Calculated properties

In<sub>4</sub>AsP<sub>2</sub>Sb (P-42m) by r2SCAN -> formation energy -0.31 eV per atom
Li<sub>4</sub>AuCuSb<sub>2</sub>(11-20) surface (R3m), slab thickness = 6.8 Å by PBEsol -> conduction band minimum below the vacuum level 3.62 eV
TiSnS<sub>4</sub> (P-3m1), Cl at the S position (Cl<sub>S</sub>) (next to 3 Sn), 25% Cl-doped by PBE+D3(BJ) -> calculated energy gap between occupied and unoccupied states 0.000 eV
thallium arsenic selenide(11-20) surface (R3m), slab thickness = 4.9 Å by PBEsol -> conduction band minimum below the vacuum level 2.89 eV
zirconium nitride (Cmcm), C at the N position (C<sub>N</sub>), 25% C-doped, under -1.5% (11-20) epitaxial strain by PBEsol -> a 3.232 Å, b lattice parameter 5.400 Å, c-axis length 5.360 Å, ⟨d<sub>NN</sub>⟩ (dopant site, 6-fold coordination) 2.269 Å, volume change per atom 1.201 %
AlInSc<sub>2</sub>O<sub>6</sub> (R3) by PBEsol -> ρ<sub>calc</sub> 4.948 g/cm^3, mean nearest-neighbour distance 1.977 Å, a 5.218 Å, c-axis length 13.99 Å, average distance between In and its 6 nearest neighbours 2.207 Å, average distance between Al and its 6 nearest neighbours 1.942 Å
GaInO<sub>3</sub> (R-3) by HSE06@PBE -> calculated minimum direct energy gap 3.506 eV; vs measured: GaInO3 (β-Ga2O3 type, C2/m): band gap = 3.3 eV (approximate)
K<sub>4</sub>Na<sub>2</sub>Al<sub>2</sub>As<sub>3</sub>P (P1) by PBE -> a 6.471 Å, b lattice parameter 6.776 Å, c-axis length 8.847 Å
Ba2Ti2S5O (I4/mmm) by PBEsol -> bulk modulus B 89 GPa
Al2InB3Sb5As (P1) by r2SCAN -> formation energy 0.19 eV per atom
Li6CuAl (P-6m2), Ag substituting for Li (site 1 of 2), 16.7% Ag by MS2 -> average DOS within approximately ±0.4 eV of the Fermi level 0.335 states/eV per atom
Al<sub>2</sub>SbAs (Pmc2<sub>1</sub>) by PBE -> ρ<sub>calc</sub> 3.893 g/cm^3, mean nearest-neighbour distance 2.540 Å, a 4.219 Å, b lattice parameter 7.307 Å, c-axis length 6.937 Å, average distance between Sb and its 4 nearest neighbours 2.675 Å
zinc-blende mercury selenide(110) surface (F-43m), slab thickness = 10.9 Å by r2SCAN+D3(BJ) -> ionization potential 5.44 eV; vs measured: HgSe (F-43m): ionisation energy = 5.8 eV (photoelectric threshold)
Zn2SeTe (P3m1), neutral Te vacancy, 36-atom cell by PBE -> mean radial shift ⟨Δr⟩ of the defect's first neighbours (negative if inward) -0.337 Å, maximum host-atom displacement 0.725 Å
InGaSe<sub>2</sub> (P-3m1), atomically thin sheet, 2 monolayers by HSE03 -> conduction band minimum below the vacuum level 4.07 eV
Ge<sub>7</sub>Si (R3), neutral missing Si atom (V<sub>Si</sub>), calculated in a cell of 32 atoms by LDA (remark: doubtful) -> average DOS within approximately ±0.4 eV of the Fermi level 0.221 states/eV per atom